Simulation summary

PBEsol+D3 gives thallium gallium selenide (TlGaSe2) in I4/mcm, no. 140 a G_Hill of 19.88 GPa, a Hill Young's modulus EH of 50.70 GPa, an elastic stiffness c11 of 56.04 GPa, an elastic stiffness c12 of 24.26 GPa, an elastic stiffness c13 of 21.91 GPa and an elastic stiffness c33 of 98.58 GPa.

DFT (LDA) gives the (100) surface of SiGe in Pnnm (11.1 Å film, hydrogen-capped) an ionization potential (IP) of 4.84 eV.

SevenNet-0 (machine-learned potential) gives neutral antisite Ge on the Sn sublattice (GeSn) (site 2 of 3) in Sn3Ge2Si3 in Pmm2, no. 25 (32 atoms per supercell, pure elements as reference) a formation energy E_f of -0.17 eV.

EAM (force field) gives Cu2NiCo2 in I4mm, no. 107 an elastic stiffness c44 of 99.95 GPa, a polycrystalline Poisson's ratio ν (Hill average) of 0.308, a longitudinal sound velocity vl (polycrystalline) of 5.222 km s⁻¹, a vt (polycrystal) of 2.749 km s⁻¹ and a Debye characteristic temperature from elastic data of 407.4 K.

DFT (LDA) predicts that Sn substituting for Ge in FeGe2 in I4/mcm (1 in 16) has a N(E) within ~0.4 eV of EF of 0.555 states/eV per atom, an electron spin polarization in an energy window around EF of -20.16 %, a net spin magnetisation per cell of 11.19 Bohr magnetons and a highest spin magnetic moment among all atomic sites of 1.646 Bohr magnetons.

MACE-MPA-0 (machine-learned potential) gives the (010) IrSr2Ge surface in Amm2, no. 38 (11.8 Å thick layer) a surface energy per unit area of 0.66 J/m².

PBEsol+DMFT gives the (100) Zn2Ni5As surface in I4/mmm, no. 139 (3.6 Å thick layer) a theoretical electronic band gap of 0.00 eV.

DFT-PBEsol predicts that Zn5In2Se8 in I-4m2 has a formation energy of -0.61 eV per atom.

PET-OMat-S (machine-learned potential) gives WMoZrO8 in Cm, no. 8 a G_Hill of 20.30 GPa, a Hill Young's modulus EH of 50.89 GPa, a highest Gamma-point phonon wavenumber of the calculated cell of 973.7 1/cm, a polycrystalline Poisson's ratio ν (Hill average) of 0.253, a longitudinal sound velocity vl (polycrystalline) of 3.808 km s⁻¹ and a vt (polycrystal) of 2.189 km s⁻¹.

DFT (r2SCAN) gives the (100) MoTi surface in Pmmn, no. 59 (6.6 Å thick layer) a N(E) within ~0.2 eV of EF of 1.362 states/eV per atom.

DFT (r2SCAN) predicts that As substituting for S (next to 3 Cd and 3 Pb) in Pb3CdS2Se2 in R3m (1 in 8) (remark: doubtful: the moment doesn't fit the electron count, so bands are partly filled on this k-mesh) has a theoretical widest gap in the density of states around EF of 0.723 eV and a theoretical energy gap between occupied and unoccupied states of 0.000 eV.

MACE-MPA-0 (machine-learned potential) predicts that Cu4RhTa in F-43m, no. 216 has a volume per atom of 12.8 Å3/atom.

hybrid DFT (HSE06) gives the (001) Al4Cu2Ti3 surface in C2/m, no. 12 (6.8 Å thick layer) a theoretical electronic band gap of 0.00 eV.

SevenNet-0 (machine-learned potential) predicts that an As-for-Co substitution (AsCo) in L21 Co2FeGe (1 of 16 replaced) has a ΔE_sub of 2.42 eV.

r2SCAN+SOC gives the (100) SnCu2Te3 surface in Imm2, no. 44 (4.3 Å thick layer) an ionization potential (IP) of 4.66 eV.

DFT-PBEsol predicts that the (110) Pd4Pt4Fe surface in I4/mmm, no. 139 (11.6 Å thick layer) has a net magnetization of 0.56 μB per atom.

DFT (r2SCAN) gives ReBaF6 in R-3m, no. 166 a net magnetization of 0.38 μB per atom.

hybrid DFT (HSE06) predicts that a neutral Nb vacancy (VNb) (site 1 of 3) in Nb3TaO10 in P1, no. 1 (28-atom supercell) has an avg. 1NN radial relaxation around the defect (+ outward, − inward) of -0.253 Å and a greatest distance moved by any host atom of 1.344 Å.

DFT-PBEsol gives PtZn3 in I4/mmm a volume per atom of 13.8 Å3/atom.

AM05 gives the (010) surface of Ni3Si4 in C2/m (7.2 Å film) a theoretical electronic band gap of 0.00 eV.

r2SCAN+D3(BJ) gives AgKF5 in C2/m, no. 12 a formation energy of -1.69 eV per atom.

DFT (r2SCAN) predicts that a Bi-for-Te substitution (BiTe) (site 4 of 4) in Zn5Cd3S4Te4 in P3m1, no. 156 (1 of 12 replaced) (remark: doubtful: the moment doesn't fit the electron count, so bands are partly filled on this k-mesh) has a net spin magnetisation per cell of 0.574 Bohr magnetons and a highest spin magnetic moment among all atomic sites of 0.148 Bohr magnetons.

DFT (LDA) gives a Sc-for-Ca substitution (ScCa) in infinite-layer CuCaO2 (1 of 8 replaced) a N(E) within ~0.4 eV of EF of 0.164 states/eV per atom.

vdW-DF3-opt2 gives a Br-for-Se substitution (BrSe) (next to 3 Bi) in a sheet of Ge2Bi2Se5 (20% Br substitution) a theoretical widest gap in the density of states around EF of 0.852 eV and a theoretical energy gap between occupied and unoccupied states of 0.000 eV.